Calculated properties

According to RPBE-D3//r2SCAN+rVV10, GaBr3 on hydroxylated α-cristobalite SiO2(101) with 4.9 Q3 silanols per nm² (non-dissociative adsorption, θ = 0.61 nm⁻²) (remark: the same calculation in r2SCAN+rVV10 missed its lab check; counts from the monomer, though the vapour can be largely dimers) has a binding energy to the surface (negative if bound) of -0.93 eV. According to HSE06-D3(BJ)//r2SCAN+rVV10, the reaction C2H2(g) → C2H2* (addition to dangling bonds; one C atom bonds to each site) at the two atoms of one dimer (bare Si and bare Si) on otherwise H-covered 3C-SiC(001)-2×1 (1.52 nm² slab cell) (remark: r2SCAN+rVV10 missed its lab check on barriers; a barrierless path may exist; the saddle may be that of another motion) has an E_a (relative to the adsorbed state) of 0.00 eV, a transition-state energy relative to the separated reactants of -1.41 eV and an E_a,rev of 2.47 eV. At the ωB97M-V//ωB97X-D3(BJ) level, the gas-phase dissociative ionization e⁻ + Mo(acac)2 → Mo(acac) + acac⁺ (rearranged) + 2 e⁻ (acac: acetylacetonato) (remark: not checked against measurements; a ground state's spin is unsure) shows a minimum energy thermochemically required for the reaction at 0 K of 13.77 eV. According to PBEsol ΔSCF on r2SCAN+rVV10 geometries, a Cl atom (in Cl2Si; bonded to Si, and to Ru of the surface) of reacted SiH2Cl2 (split into Cl2Si (on Ru) and 2 × H (on Ru)) on pristine Ru(0001) (surface concentration Γ = 0.99 nm⁻²) (remark: its lab check passed, but had no case like this; other products may be lower) has a binding energy of the Cl 2p3/2 photoemission line (zero at the Fermi level, calibrated using one measured line) of 198.87 eV. According to PBEsol, the O-covered Ir(111) surface at θ = 0.25 ML (remark: the added element's arrangement is assumed) has a work function φ of 5.71 eV. According to r2SCAN, an O atom (bonded to 2 In and 2 Ga; 2.92 Å from the defect) at an O vacancy holding one H (charge -1; as H on metal; the missing O was bonded to 2 In and 2 Zn; nearest metals Zn at 2.1 Å, In at 2.2 Å, In at 2.3 Å, Zn at 2.3 Å and Ga at 3.4 Å) in a-InGaZnO4 at a low density of 5.24 g/cm³ (remark: such values missed their lab check; a learned potential made the glass; it may ionize in a larger cell; metals trap two of the electrons, and in HSE06 such forms are almost never as stable as charge +1; the sign means little, as η is near 1) has a C_Q(¹⁷O) of 2.59 MHz and an EFG asymmetry parameter η of 0.99. According to harmonic transition-state theory on optB88-vdW//rev-vdW-DF2, the dissociation of adsorbed NH2NH to adsorbed NH2 and NH on N-terminated ε-TaN(10-11) (remark: the same calculation in rev-vdW-DF2 missed its lab check on barriers) has a log10(k_f/s⁻¹) at 200 °C of 11.1, a log10(k_f/s⁻¹) at 300 °C of 11.6, a log10(k_f/s⁻¹) at 400 °C of 11.9 and a base-10 logarithm of the per-site reverse rate constant in s⁻¹ at 300 °C and unit coverages of -16.3. At the HSE06 level, the vacancy in cubic diamond (C) (net magnetization 2 μB (q = 0), 3 μB (q = -1), metastable geometry for q = 0) (remark: such energies were too low in their lab check) shows a vertical optical emission energy, conduction band to defect, charge 0 before capture of 3.06 eV, a vertical electron photoionization energy of the defect in charge state -1 of 3.27 eV, a vertical luminescence energy for valence-band hole capture, initial defect charge -1 of 2.02 eV and a vertical optical transition energy for hole ionization at q = 0 of 2.24 eV. At the transition-state theory on r2SCAN+rVV10 level, RuO4 adsorbed on a full inhibitor layer of pivalic acid (bound by tBuCOOH → C5H9O2* + ½ H2; 3.9 per nm²), less one molecule per cell, on bare (100) face of TiN (1.78 nm² slab cell, gas phase at 10 Pa) (remark: not checked against measurements; its electronic state is in doubt; with estimated vibrations) shows a log10 θ_eq of the intact molecule at 250 °C, neglecting reactions of 0.0. At the PBEsol ΔSCF on HSE06 geometries level, a C atom (bonded to 2 O at 1.37 to 1.39 Å and 2 Si at 1.90 to 1.92 Å; bonded to the added O; 0.5 Å into the 4H-SiC from the interface at the C face (000-1) of 4H-SiC) at interstitial O (charge 0; 0.5 Å into the 4H-SiC from the interface at the C face (000-1) of 4H-SiC) in a stack of 4H-SiC substrate with its polar faces covered by nitrided SiO2 (remark: atoms' shifts narrowly missed their lab check; one small model of the interface; a lower structure may be missing) shows a defect-induced shift in the C 1s binding energy of the same atom of 1.46 eV, a C 1s initial-state shift referenced to the same atom without the defect of 1.04 eV and a final-state (screening) contribution to the C 1s binding energy shift relative to the same atom in the defect-free structure of 0.42 eV. According to r2SCAN ΔSCF on r2SCAN+rVV10 geometries, a C atom (bonded to H, O and 2 C) of intact adsorbed AlMe2(OiPr) on bare Si(100), with buckled dimers (p(2×2)) (coverage 0.85 per nm²) (remark: its lab check passed, but had no case like this; at best metastable, as a reacted form is lower; less sure, as electrons probably drifted into a level that the hole pulls down) has a binding energy E_b of the carbon 1s level with respect to the vacuum level of the surface without adsorbates (calibrated to one measured line) of 291.83 eV. At the RPBE//rev-vdW-DF2 level, MoO(OH)(ads) on Mo(111) (remark: the same calculation in rev-vdW-DF2 missed its lab check) shows an E_form (ref. Mo(s), H2O(g), H2(g)) of -2.24 eV. At the r2SCAN+rVV10 + harmonic transition-state theory on rescaled r2SCAN geometries and vibrations level, O hopping between interstitial positions in cubic Al in Fm-3m, no. 225 (remark: the same calculation in r2SCAN missed its lab check on diffusivities) shows a log10 of the diffusion coefficient in m²/s at 100 °C of -23.0, a log10 of the diffusion coefficient in m²/s at 400 °C of -15.4, a log10 of the diffusion coefficient in m²/s at 800 °C of -11.9, an apparent activation energy of the diffusion coefficient at 400 °C of 1.27 eV and a base-10 logarithm of the Arrhenius prefactor for diffusion in m²/s at 400 °C of -5.9. At the rev-vdW-DF2 level, the CH2CCHC adsorbate on the Co/Si-terminated CoSi(100) facet shows a total net Bader charge summed over the adsorbate atoms of -1.81 e, a work function change upon adsorption at one adsorbate per 1.17 nm² of -0.21 eV and a highest harmonic wavenumber of the adsorbate of 3081 cm-1. At the HSE06-D3(BJ)//r2SCAN+rVV10 level, an inhibitor layer of acetylacetone (enol) (bound by Hacac + OH* → C5H7O2* + H2O) on amorphous Al2O3 with 7.2 OH per nm² (1.11 nm² cell) (remark: r2SCAN+rVV10 missed its lab check on layers' densities and losses; one patch of a glass that a learned potential made; the slab has a lower form) shows a saturation uptake per unit area, until sites run out or further molecules gain over 0.8 eV less than the first of 2.7 molecules per nm². According to ωB97M-V//r2SCAN+rVV10, the reaction OH* + BuSH → SBu* + H2O (BuSH = butanethiol) on amorphous Si2N2O functionalized with NH2 at 1.7/nm², OH at 3.4/nm² and NH at 3.4/nm² (lateral cell area: 1.18 nm²) (remark: not checked against measurements; its edge-sharing tetrahedra may be unusually reactive; one patch of a glass that a learned potential made; the slab has a lower form) has a reaction energy to the adsorbed products, relative to the separated reactants of -0.30 eV, a reaction energy from the separated reactants to the separated products of 0.26 eV and an energy of desorption of the volatile product of 0.56 eV.